According to r²SCAN+rVV10, a neutral iridium-on-cobalt antisite defect (next to 4 Si) in IrCo$_{3}$Si$_{2}$ (Pmc2$_{1}$, #26) (calculated in a cell of 24 atoms) has a DOS within ~0.4 eV of E$_{F}$ of 0.570 states/eV per atom, a spin polarisation near the Fermi level of -34.51 %, a total magnetic moment per cell of 10.07 Bohr magnetons and a maximum site-projected spin moment of 1.474 Bohr magnetons.
At the r2SCAN level, Ca$_{2}$Mg$_{2}$Ag$_{3}$Au$_{5}$In$_{4}$ (Cm, #8) shows a DOS within ~0.4 eV of E$_{F}$ of 0.323 states/eV per atom and a CaMgAu$_{4}$In$_{2}$–CaMgAg$_{4}$In$_{2}$ mixing energy (R$\bar{3}$m endmembers as reference) of -24.50 meV atom⁻¹.
According to LDA, TaW$_{2}$MoS$_{8}$ (Cm, #8) has a DOS within ~0.4 eV of E$_{F}$ of 0.256 states/eV per atom.
According to LDA, a neutral nickel monovacancy in Rh$_{7}$Ni (Fm$\bar{3}$m, #225) (calculated in a cell of 32 atoms) has a DOS within ~0.4 eV of E$_{F}$ of 1.552 states/eV per atom.
According to r2SCAN, a neutral In-on-Mg antisite in SrMg2In9 (P4/mmm) (24-atom cell) has a DOS within ~0.4 eV of E$_{F}$ of 0.413 states/eV per atom.
At the PBEsol level, a gold-for-zinc substitution in LaZnSi (P$\bar{6}$m2, #187) (site fraction 1/8) shows a DOS within ~0.4 eV of E$_{F}$ of 0.659 states/eV per atom.
At the r²SCAN+SOC level, ZrVRh$_{6}$ (P4/mmm, #123) shows a DOS within ~0.4 eV of E$_{F}$ of 0.731 states/eV per atom.
According to r2SCAN, a neutral B-on-As antisite in B3NPAs (Cm) (24-atom cell) has a DOS within ~0.4 eV of E$_{F}$ of 0.091 states/eV per atom.
At the r²SCAN-L level, a neutral Se vacancy (site 5 of 8) in Nb2WMoSe8 (P1) (24-atom cell) (remark: doubtful: the cells may differ in a second way, such as a distortion that only some of them made, so their differences needn't come from the stated change) shows a DOS within ~0.4 eV of E$_{F}$ of 0.372 states/eV per atom.
According to rev-vdW-DF2, a tantalum-for-zirconium substitution in Zr$_{2}$PdAl (P4/mmm, #123) (site fraction 1/16) has a DOS within ~0.4 eV of E$_{F}$ of 0.738 states/eV per atom.
According to rev-vdW-DF2, Ir$_{2}$Ni (Pnma, #62) has a DOS within ~0.4 eV of E$_{F}$ of 1.343 states/eV per atom.
According to r²SCAN+SOC, a germanium-for-carbon substitution (site 6 of 7) in V$_{2}$Nb$_{3}$Ta$_{2}$C$_{7}$ (R3m, #160) (4.76% Ge-doped) has a DOS within ~0.4 eV of E$_{F}$ of 0.422 states/eV per atom.
According to HSE12s, neutral carbon in an interstitial position in Fe$_{3}$Pt$_{4}$PdNi$_{4}$ (Pm, #6) (calculated in a cell of 24 atoms) (remark: doubtful: the cells may be in different spin or electronic states, so their differences needn't come from the stated change) has a DOS within ~0.4 eV of E$_{F}$ of 0.240 states/eV per atom, a spin polarisation near the Fermi level of -14.88 %, a total magnetic moment per cell of 32.27 Bohr magnetons and a maximum site-projected spin moment of 3.809 Bohr magnetons.
At the r²SCAN+D3(BJ)-ATM level, 1T-TiSe2 (P-3m1) (remark: doubtful: the average over energy may be far from the value at the Fermi level itself, and can even change the other way) shows a DOS within ~0.4 eV of E$_{F}$ of 0.288 states/eV per atom.
According to r²SCAN-L, ZrVSe$_{4}$ (P2/m, #10) has a DOS within ~0.4 eV of E$_{F}$ of 0.502 states/eV per atom, a spin polarisation near the Fermi level of 73.43 % and a maximum site-projected spin moment of 1.347 Bohr magnetons.
At the SG4 level, Ta$_{8}$VN$_{9}$ (Cc, #9) (intermediate pair) shows a DOS within ~0.4 eV of E$_{F}$ of 0.079 states/eV per atom.